Computed values

Crystal  Space group  System  Functional  Remark  Result
interstitial O in a-InGaZnO4 at a reduced density of 4.75 g/cm³  -  charge -1, with O bonded to Zn at 2.08 Å, In at 2.20 Å, In at 2.21 Å, In at 2.38 Å  DFT (r2SCAN)  a learned potential made the glass; a lower form of another sort isn't counted  Bader charge on that O atom -1.13 e
wurtzite gallium nitride  P63mc  complex of manganese on the gallium site and fluorine on the nitrogen site, M_tot = 4 μ_B at q = +2, M_tot = 5 μ_B at q = +1  r2SCAN + one-dimensional multiphonon theory with HSE06 coupling  from an extrapolated curve; other routes probably dominate; such values missed their lab check badly, and real capture can be far faster  σ_n (direct multiphonon, 300 K, q = +2) 2.9e-18 cm²
alpha-alumina  -  iridium interstitial, charge +2, spin 1/2, about Ci symmetry, nucleus: O with 4 Al at 1.90 to 2.15 Å and 1 Ir at 2.03 Å, 2.03 Å from the atom with the most spin, mean of 4 alike  r2SCAN on HSE06 geometries  -  ¹⁷O quadrupole coupling constant -4.06 MHz; spin-up minus spin-down electron count in the atom's Voronoi cell 0.004 electrons
gaseous ZnCl2(PMe3)  -  name: dichloro(trimethylphosphine)zinc  binary-encounter-Bethe (BEB) theory on G0W0 levels//ωB97X-D3(BJ)  not checked against measurements  total cross section for ionization by electron impact at 70 eV 22.6 Å²; total cross section for ionization by electron impact at 100 eV 21.9 Å²; total cross section for ionization by electron impact at 200 eV 17.5 Å²; total cross section for ionization by electron impact at 500 eV 10.5 Å²; total cross section for ionization by electron impact at 1000 eV 6.45 Å²
one Si atom replacing C in the vicinity of the SiO2/4H-SiC(11-20) interface  -  2.0 Å into the 4H-SiC from interface 1, at a site bonded to 4 Si, Fermi level at the VBM of 4H-SiC, against Si and graphite  DFT (r2SCAN)  one site in one model; includes a wider rearrangement of the stack; not checked against measurements  defect formation energy in charge state +2 1.82 eV; defect formation energy in charge state +1 2.16 eV; defect formation energy in charge state 0 2.55 eV; defect formation energy in charge state -1 5.27 eV; defect formation energy in charge state -2 8.31 eV
HfZrO4  Pc  Y on Zr's site next to a vacancy of O, on the O site with 1 Hf + 2 Zr neighbours at a mean 2.11 Å, net spin 1 μB at charge -2 and 0 μB at charge -3  DD-r2SCAN  one charge is never the lowest (negative U); the pair isn't bound at some charges; such values missed their lab check  vertical photoionization energy for electron emission from charge state -3 1.57 eV
second transition state in the aqueous cleavage of the W-N bond of WO2(OH)-NHWO2OH (a cluster model of the oxidised surface of a nitride of W) by HF2⁻  -  3 further explicit waters, etchant at 1 mol/L, a path on which the metal first binds the new group; at this point: W-N breaks  ωB97M-V/SMD//B3LYP-D4  -  Wiberg bond index (WBI) for the W-N bond to the departing group 0.04; IAO partial charge of the central W 2.12 e; IAO charge on the leaving N -0.93 e
α-In2Se3-type monolayer of GaInTe3 (Te-Ga-Te-In-Te from the bottom)  -  the polar form is the one with its fourfold metal below, lowest form kept from a search in a 3×1 cell, on the polar form's lattice, space group P1  r2SCAN+rVV10  not checked against measurements; the gap closes away from the polar form, so it's sensitive to the k-mesh; only roughly relaxed, and may have returned to the polar or another known form  ΔE relative to the polar phase 72.00 meV per 5-atom cell
(111) face of bare gold  -  ordered monolayer of the amine C12H27N (R-NH2 → RNH2*, R = dodecyl), 3.92 molecules per square nanometre, with 2 in the computational cell  optB88-vdW on rev-vdW-DF2 geometries  not checked against measurements; noisy by about 0.05 eV; without the herringbone reconstruction  WF of the uncoated surface 5.51 eV
the reaction SiH3CH2CHCH2* → CH2CHCH2* + SiH3* on Ni/Si-terminated NiSi(010) (axes b < a < c)  -  -  r2SCAN+rVV10//rev-vdW-DF2  not checked against measurements; a pose with a barely broken bond is lower  surface reaction energy ΔE, each adsorbate in its own cell 0.31 eV
fully H-covered Ge(111) surface (one terminal H per first-layer Ge)  -  band of the Ge-Si stretch of Si bonded to three C and Ge (mixed with the skeletal bend at Si bonded to three C and Ge; one mode per cell) at the reacting site after the step Ge-H* + SiMe3(NMe2) → Ge-SiMe3* + HNMe2, in-plane cell area of 1.2 nm²  r2SCAN+rVV10  the product may have lower forms  band position (harmonic approximation) 335 cm⁻¹; harmonic frequency of the deuterated isotopologue (D replacing H) 312 cm⁻¹
HfO2:(Y,P) in the polar Pca2₁ phase, on 6.25% and 6.25% of cation sites respectively  -  stress-free, one Hf28Y2P2O64 SQS, homogeneous ferroelectric reversal along the tetragonal-mediated path  DFT (r2SCAN)  not checked against measurements; the tetragonal structure is distorted  activation barrier for ferroelectric switching 26.9 meV per formula unit; relative energy of the reversed state (initial state = 0, dopants not redistributed) -26.6 meV per formula unit; P_s along c (ΔP/2) 35.9 μC/cm2
gaseous Co(iPr-amd)2  -  name: bis(N,N'-diisopropylacetamidinato)cobalt  G0W0@ωB97X-D3(BJ)//ωB97X-D3(BJ)  not checked against measurements  binding energy of the occupied level numbered 7 from the HOMO, degenerate sets counted once 8.4 eV; binding energy of the occupied level numbered 8 from the HOMO, degenerate sets counted once 8.9 eV; binding energy of the occupied level numbered 9 from the HOMO, degenerate sets counted once 9.7 eV; binding energy of the occupied level numbered 10 from the HOMO, degenerate sets counted once 10.1 eV; binding energy of the occupied level numbered 11 from the HOMO, degenerate sets counted once 10.2 eV; binding energy of the occupied level numbered 12 from the HOMO, degenerate sets counted once 10.5 eV
amorphous In-Ga oxide (In:Ga = 2:1)  -  O atom (bonded to 3 In at 2.05 to 2.17 Å), defect-free, quenched sample 6  HSE06 on r2SCAN geometries  such values missed their lab check; a learned potential made the glass  C_Q (e²qQ/h) of ¹⁷O 3.97 MHz
Si0.5Ge0.5(100) 2×1 with a single H bonded to each dimer atom  -  etch step F2(g) → F (on a further Si) + F (on its neighbour Si), with the surface's Si-Si and Ge-Si parted (the first reaction of F2 near the Ge-Si back bond of (*Si)2(*SiH)GeH), near the site: one Si atom starts bonded to Si at 2.36, Si at 2.36, Si at 2.39, Ge at 2.41 Å, 1.22 nm² cell  r2SCAN+rVV10  one random arrangement of the alloy  ZPE correction to the reaction energy (separated reactants → product) 0.04 eV
wurtzite aluminum nitride  -  complex of yttrium on the aluminum site and silicon on the aluminum site, charge 0, spin 1/2, about C1 symmetry, nucleus: Al with 4 N at 1.87 to 1.90 Å, 3.13 Å from the atom with the most spin  r2SCAN on HSE06 geometries  the isotropic part lacks core polarization  ²⁷Al Fermi contact coupling A_iso 36.2 MHz; ²⁷Al anisotropic hyperfine constant b (A∥ = a + 2b) 1.92 MHz